formula  space group  case  functional  result
InS  -  sheet, +1.5% uniaxial strain in its plane, at right angles to a shortest lattice vector, other dimensions held  GGA-PBE  calculated smallest direct gap 1.971 eV
Fe₂ScIn₃S₈  R3̄m  +1.5% equibiaxial strain in (0001)  SevenNet-l3i5 (machine-learned potential)  energy relative to the unstrained cell 2.972 meV/atom; mean in-plane stress, positive in tension 1.468 GPa